Task: estimate the rev-vdW-DF2 result for a layer of atomic F on the Si-terminated hexagonal MoSi2(10-11) surface (9.8 at./nm² of F) (remark: this method missed its lab check on pure metals; metastable, as a structure with a displaced host atom lies lower).
Answer: average binding energy per F with μ_F = E(HF, g) − ½ E(H2, g), negative if exothermic -1.21 eV

Q: What does RPBE on rescaled rev-vdW-DF2 geometries give for an F-atom adlayer on NiSi2(111) (Si-terminated) (9.8 at./nm² of F) (remark: the same calculation in rev-vdW-DF2 missed its lab check on pure metals; metastable, as a structure with another adatom moved lies lower)?
A: The average binding energy per F with μ_F = E(HF, g) − ½ E(H2, g), negative if exothermic is -0.97 eV.

Task: estimate the rev-vdW-DF2 result for a layer of atomic F on the Pt(111) surface (4.2 F atoms/nm²) (remark: this method missed its lab check on pure metals).
Answer: average binding energy per F with μ_F = E(HF, g) − ½ E(H2, g), negative if exothermic 0.75 eV

Task: estimate the RPBE on rescaled rev-vdW-DF2 geometries result for a layer of F adatoms on Al/Rh-terminated RhAl(110) (10.6 at./nm² of F) (remark: the same calculation in rev-vdW-DF2 missed its lab check on pure metals; the layer reconstructs the surface, and other reconstructions may be lower; metastable, as a structure with another adatom moved lies lower).
Answer: average binding energy per F with μ_F = E(HF, g) − ½ E(H2, g), negative if exothermic -0.62 eV